Calculations on BaSrHfSnO6 [I-4] with DFT-LDA (remark: doubtful: it includes the strain energy of another functional's geometry) yield a formation enthalpy of -3.2 eV atom⁻¹.
With r2SCAN+rVV10, we obtain for monoclinic titanium palladium silicide TiPdSi₂ [P2₁/m] (remark: doubtful: it includes the strain energy of another functional's geometry) a formation enthalpy of -0.5 eV atom⁻¹.
With MACE-MPA-0+D3(BJ) (machine-learned potential), we obtain for triclinic ordered Ba₀.₅Sr₀.₅Hf₀.₂₅Zr₀.₇₅O₃ [P1̄] a formation enthalpy of -3.5 eV atom⁻¹.
With BLYP+D3, we obtain for Mg3ZnS2O2 [Cmmm] a formation enthalpy of -1.8 eV atom⁻¹.
Calculations on a two-dimensional (2D) nanosheet of rhombohedral NbSSe [R3m] (1 layer) with PBE+D3(BJ) yield a formation enthalpy of -0.9 eV atom⁻¹.
With r²SCAN, we obtain for hexagonal ordered InSe₀.₅S₀.₅ [P6₃mc] (remark: doubtful: it includes the strain energy of another functional's geometry) a formation enthalpy of -0.7 eV atom⁻¹.
Calculations on trigonal Pd-Au-Sn compound Pd₂AuSn₂ [P3m1] with WC (remark: doubtful: it includes the strain energy of another functional's geometry) yield a formation enthalpy of -0.4 eV atom⁻¹.
Calculations on HfTa4C5 [R-3m] with optB86b-vdW (remark: doubtful: it includes the strain energy of another functional's geometry) yield a formation enthalpy of -0.8 eV atom⁻¹.
With MACE-MPA-0 (machine-learned potential), we obtain for monoclinic Ru-Cu-Al compound Ru₂Cu₃Al₅ [C2/m] a formation enthalpy of -0.5 eV atom⁻¹.
Calculations on Ge2Si3 [C2/m] with SevenNet-0 (machine-learned potential) yield a formation enthalpy of 0.0 eV atom⁻¹.
In experiments on TiO2 (rutile, P42/mnm), the formation enthalpy is -945 kJ/mol (298.15 K). With revPBE, we obtain for trigonal titanium oxide TiO₂ [P3₂21] (remark: doubtful: it includes the strain energy of another functional's geometry) a formation enthalpy of -2.9 eV atom⁻¹.
Calculations on a two-dimensional (2D) nanosheet of orthorhombic As₂O₃ [Fdd2] (1 layer) with r2SCAN+D3(BJ) yield a formation enthalpy of -1.2 eV atom⁻¹.
Calculations on monoclinic MgGeTe₃ [Pm] with GGA-PBE (remark: doubtful: it includes the strain energy of another functional's geometry) yield a formation enthalpy of -0.3 eV atom⁻¹.
With GGA-PBEsol, we obtain for monoclinic Ga₃P₂As [Cm] a formation enthalpy of -0.4 eV atom⁻¹.
With r²SCAN, we obtain for trigonal HgSbAsO₆ [P312] a formation enthalpy of -1.2 eV atom⁻¹.
With WC, we obtain for tetragonal barium cobalt nickel oxide Ba₂CoNiO₅ [P4/mmm] a formation enthalpy of -1.9 eV atom⁻¹.